| formula | case | method | remark | result |
|---|---|---|---|---|
| amorphous In-Zn oxide (In:Zn = 5:1) | O atom (bonded to 3 In and 1 Zn; 3.01 Å from the defect) at an O vacancy (charge +2; the missing O was bonded to 2 In and 1 Zn; nearest metals Zn at 2.1 Å, In at 2.5 Å, In at 2.5 Å, Zn at 2.6 Å and In at 3.4 Å) | HSE06 on r2SCAN geometries | such values missed their lab check; a learned potential made the glass | C_Q(¹⁷O) 3.16 MHz |
| amorphous In-Ga oxide (In:Ga = 1:2) | O atom (bonded to 3 In and 1 Ga; 3.56 Å from the defect) at interstitial H (charge -1; as H on metal; nearest metals Ga at 1.7 Å, In at 2.1 Å, Ga at 2.5 Å, Ga at 3.1 Å and Ga at 3.4 Å) | HSE06 on r2SCAN geometries | such values missed their lab check; a learned potential made the glass; usually not the lowest form at this charge | C_Q(¹⁷O) -2.23 MHz |
| a-GaZnO (Ga:Zn = 1:5) | O atom (bonded to 4 Zn; 2.71 Å from the defect) at interstitial H (charge -1; as H on metal; nearest metals Zn at 1.6 Å, Zn at 1.8 Å, Zn at 3.1 Å, Zn at 3.2 Å and Ga at 3.3 Å) | HSE06 on r2SCAN geometries | such values missed their lab check; a learned potential made the glass; usually not the lowest form at this charge | C_Q(¹⁷O) -2.04 MHz |
| a-InGaO (In:Ga = 1:1) | O atom (bonded to 4 In; 2.56 Å from the defect) at an O vacancy with one H 3.2 Å away (charge -1; as H on metal; the missing O was bonded to 1 In and 2 Ga; the metals nearest to the vacant site are In at 1.7 Å, Ga at 1.7 Å, Ga at 2.2 Å, Ga at 2.6 Å and Ga at 3.5 Å) | r²SCAN | such values missed their lab check; a learned potential made the glass; metals trap two of the electrons, and in HSE06 such forms are almost never as stable as charge +1; includes a lasting rearrangement of the glass | C_Q(¹⁷O) -1.93 MHz; EFG asymmetry parameter η 0.56 |
| amorphous In-Zn oxide (In:Zn = 1:1) | O atom (bonded to 2 In and 1 Zn; to 3 In and 1 Zn without the defect; 3.70 Å from the defect) at an O vacancy with one H 3.6 Å away (charge -1; as H on metal; the missing O was bonded to 1 In and 3 Zn; the metals nearest to the vacant site are In at 2.0 Å, Zn at 2.1 Å, In at 2.4 Å, In at 2.6 Å and Zn at 3.1 Å) | LAK on r2SCAN geometries | such values missed their lab check; a learned potential made the glass; it may ionize in a larger cell; metals trap two of the electrons, and in HSE06 such forms are almost never as stable as charge +1; the sign means little, as η is near 1 | C_Q(¹⁷O) 4.09 MHz |
| a-GaZnO (Ga:Zn = 1:1) | O atom (bonded to 2 Ga and 1 Zn at 1.82 to 1.94 Å), defect-free, quenched sample 8 | r2SCAN with semicore states | such values missed their lab check; a learned potential made the glass | C_Q(¹⁷O) 5.54 MHz |
| amorphous phase of In-Ga-Zn-O with 1:1:4 cation stoichiometry | O atom (of a hydroxyl; neighbours Zn at 1.98 Å (which has 3 O), Zn at 2.01 Å (4 O), Zn at 2.15 Å (5 O); H at 1.002 Å; 1.0 Å from the defect) at interstitial H (charge -1; as a hydroxyl; nearest metals Zn at 2.3 Å, Zn at 2.7 Å, Zn at 2.7 Å, Ga at 2.8 Å and In at 2.8 Å) | r²SCAN | such values missed their lab check; a learned potential made the glass; metals trap two of the electrons, and in HSE06 such forms are almost never as stable as charge +1; includes a lasting rearrangement of the glass | C_Q(¹⁷O) -3.67 MHz; EFG asymmetry parameter η 0.64 |
| amorphous phase of In-Ga-Zn-O with 3:2:1 cation stoichiometry | O atom (neighbours Ga at 1.83 Å (which has 4 O), Zn at 1.94 Å (4 O), In at 2.35 Å (6 O), In at 2.50 Å (6 O); 2.53 Å from the defect) at an O vacancy (charge +2; the missing O was bonded to 2 In and 1 Ga; nearest metals Ga at 2.3 Å, In at 2.5 Å, In at 2.6 Å, Zn at 2.9 Å and In at 3.1 Å) | HSE06 on r2SCAN geometries | such values missed their lab check; a learned potential made the glass | C_Q(¹⁷O) -3.61 MHz; EFG asymmetry parameter η 0.37 |